| Compound | Symmetry | Case | Method | EA [eV] | measured |
|---|---|---|---|---|---|
| ordered PbS0.5Se0.5 | R-3m | (11-20) facet, 8.5 Å film | HSE | 3.2 | - |
| MgO | - | film, in (0001) orientation,, about 11 Å thick | HSE06@PBE | 2.0 | - |
| SnTiS4 | Imma | (110) facet, 5.0 Å film | GGA-PBE | 5.2 | - |
| InS | - | sheet | GGA-PBEsol | 4.5 | - |
| ferroelectric orthorhombic HfO2 | - | (100) facet, 5.3 Å film | GGA-PBE | 3.1 | HfO2 (phase not stated): electron affinity 2.5 eV |
| MnS2 | P-1 | atomically thin sheet, 2 layers | r²SCAN+D3(BJ) | 5.3 | - |
| ordered Al0.5Ga0.5N | P-4m2 | (100) facet, 4.7 Å film | r²SCAN | 3.7 | - |
| ZnTe | F-43m | (110) facet, 8.5 Å film | GGA-PBE | 2.7 | ZnTe (F-43m): electron affinity 3.5 eV (300 K) |
| CdSiBi2 | I-42d | (110) surface, 4.6 Å film | r²SCAN | 4.2 | - |
| α-SnO | P4/nmm | atomically thin sheet, 2 layers | MS2 | 3.8 | SnO (P4/nmm): electron affinity 3.8 eV (printed film about 4 nm thick, UPS) |
| rhombohedral CsGeCl3 | R3m | (11-20) surface, 11.6 Å film | GGA-PBEsol | 3.0 | - |
| AlGaInSb3 | Imm2 | (100) facet, 8.9 Å film | GGA-PBEsol | 4.0 | - |
| t-ZrO2 | - | (100) facet, 5.4 Å film | GGA-PBEsol | 2.4 | ZrO2 (phase not stated): electron affinity 2.4 eV |
| geikielite (TiMgO3) | R-3 | (11-20) facet, 5.1 Å film | r²SCAN | 3.6 | - |
| Zn3Mg4O7 | C2/m | (001) facet, 13.4 Å film | r²SCAN+D3(BJ)-ATM | 3.3 | - |
| cuprite (Cu2O) | - | (111) facet, 7.2 Å film | GGA-PBEsol | 4.2 | Cu2O (cuprite, Pn-3m): electron affinity 3.1 eV (300 K, approximate value) |